DFT results

At the vdW-DF3-opt1 level, a (100) film of Ba2TiSe4 (about 7 Å thick (on the ordered crystal's own axes)) (remark: doubtful: the gap is so narrow that the bands may be crossed or inverted) shows a calculated minimum direct energy gap of 0.314 eV. At the DFT-HSE06 level, CsBH₄ (caesium borohydride) [F-43m] shows a calculated minimum direct energy gap of 6.927 eV. According to mBEEF, a sheet of SnB2O3F2 [P31m] (1 layer) has a calculated minimum direct energy gap of 4.677 eV. According to DFT-HSE06, a slab model of the (100) surface of SrTeO₄ (strontium tellurate) (about 8 Å thick, with selenium in place of the outermost oxygen) has a calculated minimum direct energy gap of 1.876 eV. According to r2SCAN+D3(BJ), the (110) facet of calcium gold tin nitride (Ca₄AuSnN₂) [Amm2] (5.7 Å thick layer) has a calculated minimum direct energy gap of 0.390 eV. At the DFT-HSE06 level, the (010) facet of thallium mercury selenide (Tl₂HgSe₂) [Pbam] (5.7 Å thick layer) shows a calculated minimum direct energy gap of 2.112 eV. At the DFT-PBEsol level, the ordered Sn₀.₅Si₂Ge₁.₅C (100) surface [Imm2] (3.5 Å thick layer) shows a calculated minimum direct energy gap of 1.282 eV. At the DFT-HSE06 level, the CaHOAt (010) surface [C2/m] (8.3 Å thick layer) shows a calculated minimum direct energy gap of 4.256 eV. According to HISS, the ordered GeS₀.₂Se₀.₆Te₀.₂ (11-20) surface [R3m] (4.0 Å thick layer) has a calculated minimum direct energy gap of 1.717 eV. At the MS1 level, the ordered CdS₀.₅Te₀.₅ (010) surface [Pmc2₁] (15.0 Å thick layer) shows a calculated minimum direct energy gap of 1.020 eV. According to BLYP+D3(BJ), a slab model of the (100) surface of potassium gold bromide (KAuBr₃) (roughly 11 angstroms thick, using the ordered phase's crystallographic axes, outermost bromine atoms replaced by iodine) has a calculated minimum direct energy gap of 0.576 eV. At the DFT (LDA) level, the Hg₂SiS₄ (101) surface [I-42m] (15.1 Å thick layer) shows a calculated minimum direct energy gap of 1.726 eV. According to TM, the (10-11) surface of CaAg2S2 [P-3m1] (9.5 Å film) has a calculated minimum direct energy gap of 1.210 eV. According to evGW0@PBEsol, Bi₂STeI₂ [Pm] has a calculated minimum direct energy gap of 2.283 eV. According to HSE06+D3, calcium tin oxide (CaSn₂O₃) [Pnma] has a calculated minimum direct energy gap of 2.304 eV. According to DFT-HSE06, an atomically thin sheet of calcium tin bromide (CaSn₂Br₆) [C2/m] (1 ML) has a calculated minimum direct energy gap of 3.611 eV and a hole effective mass (harmonic mean over directions) of 1.709 m0. According to HSE06+D3, lithium scandium iodide (LiScI₄) [C2/m] has a calculated minimum direct energy gap of 2.642 eV. According to HISS, barium palladium aluminum antimonide (Ba₂Pd₆AlSb) [R-3m] (remark: doubtful) has a calculated minimum direct energy gap of 0.570 eV. At the HSE12 level, TlHfSe₂Cl [P2₁/m] shows a calculated minimum direct energy gap of 2.039 eV and a hole effective mass (harmonic mean over directions) of 1.242 m0. According to DFT-r2SCAN, the (110) facet of cadmium tin telluride (CdSn₄Te₅) [I4] (13.9 Å thick layer) has a calculated minimum direct energy gap of 0.735 eV. Measurements on bulk ZrS3 (ZrSe3 type, P21/m) find a smallest direct gap of 2.57 eV (single crystal, E perpendicular to b, optical absorption). According to DFT (LDA), an atomically thin sheet of ZrS₃ (zirconium trisulfide) [P2₁/m] (2-layer slab) has a calculated minimum direct energy gap of 1.042 eV. At the DFT-HSE06 level, the KH₂N (010) surface [P2₁2₁2] (10.5 Å thick layer) shows a calculated minimum direct energy gap of 2.934 eV. According to DFT-HSE06, the AgH₃NBr (010) surface [P2₁/m] (11.8 Å thick layer) has a calculated minimum direct energy gap of 3.715 eV. According to HISS, the (11-20) surface of BeZn4S5 [R3m] (7.4 Å film) has a calculated minimum direct energy gap of 4.382 eV.